Al2CTe (space group R3m), +4.5% shear strain between [1-100] and [0001]
functional: PET-OMat-S (machine-learned potential)
remark: without LO-TO splitting
ω_max(Γ): 675 cm⁻¹

W2MoCrC4 (space group Pmm2), Pmm2 order with 67% unlike pairs
functional: DFT-PBEsol
near-Fermi-level density of states (DOS, window half-width ≈ 0.4 eV): 0.238 states/eV per atom
energy difference ΔE with respect to the Pmm2 arrangement having 44% dissimilar-atom pairs: -7.031 meV per atom